- reaction Rh(acac)(cod)* + O* → Rh(CH3C(O)CHC(CH2)O)(cod)* + OH* on Rh(211), acac: acetylacetonate, cod: 1,5-cyclooctadiene: rev-vdW-DF2 (remark: this method puts whole depositions too far uphill) ΔE_r (each adsorbed species calculated separately) -0.64 eV
- breakdown of CHC(C)O already adsorbed on iridium (100) into CCO* and CH*: r2SCAN+rVV10//rev-vdW-DF2 (remark: not checked against measurements) ΔE_r (each adsorbed species calculated separately) -1.13 eV